* bare Si(001)-2×1, band of the scissor of SbH2 bonded to Si (one mode per cell) at the reacting site after the step SbH3(g) → SbH2* + H* (at the two atoms of one dimer (bare Si and bare Si)), A$_{cell}$ = 2.4 nm²: r2SCAN+rVV10 (remark: the product may have lower forms) band position (harmonic approximation) 811 1/cm, harmonic band position after H → D exchange 576 1/cm